{"compound": "Ge2 Pb1 Se3", "space_group": "P-3m1, no. 164", "system": "+1.6% (0001) biaxial strain", "method": "PBE", "energy relative to the unstrained cell [meV/atom]": 3.313, "mean in-plane stress, positive in tension [GPa]": 1.358}
{"compound": "ScBN2", "space_group": "Pmn21", "method": "LDA", "mean electron effective mass [m_e]": 0.75}
{"compound": "TiNiGe", "space_group": "Pnma", "method": "HSE06", "calculated band gap [eV]": 0.00}
{"compound": "α-Bi2O3", "system": "+1.5% (010) biaxial strain", "method": "PBEsol", "hole mass (harmonic mean over directions) [m_e]": 1.227, "energy relative to the unstrained cell [meV/atom]": 2.818, "mean in-plane stress, positive in tension [GPa]": 2.006}